Calculations on ordered Cd₀.₇₅Hg₀.₂₅Te in R3m with PET-MAD-S 1.6 (machine-learned potential) (remark: without LO-TO splitting) yield a maximum zone-center phonon frequency (no LO-TO splitting) of 155 cm-1. With GGA-PBEsol, we obtain for CdZnO2 in P63/mmc (remark: without LO-TO splitting) a maximum zone-center phonon frequency (no LO-TO splitting) of 826 cm-1. With SevenNet-0 (machine-learned potential), we obtain for Hf2SiN4 in P-3m1 (remark: without LO-TO splitting) a maximum zone-center phonon frequency (no LO-TO splitting) of 1083 cm-1. With r²SCAN, we obtain for ordered In₀.₅Al₀.₅N in P3m1 (uniaxial [11̄00] strain of -1.6%) (remark: without LO-TO splitting) a maximum zone-center phonon frequency (no LO-TO splitting) of 732 cm-1. With r²SCAN, we obtain for Mo₆As₅P in P6̄2m (remark: without LO-TO splitting) a maximum zone-center phonon frequency (no LO-TO splitting) of 362 cm-1. Calculations on A15 V₃Ga in Pm3̄n with AM05 (remark: without LO-TO splitting) yield a maximum zone-center phonon frequency (no LO-TO splitting) of 264 cm-1. Calculations on K₂NaH₂F in Cm (-1.2% equibiaxial strain in (001)) with r²SCAN (remark: without LO-TO splitting) yield a maximum zone-center phonon frequency (no LO-TO splitting) of 919 cm-1. Calculations on SrMn2Sb2 in P-3m1 with SevenNet-l3i5 (machine-learned potential) (remark: not the ground state; without LO-TO splitting) yield a maximum zone-center phonon frequency (no LO-TO splitting) of 132 cm-1.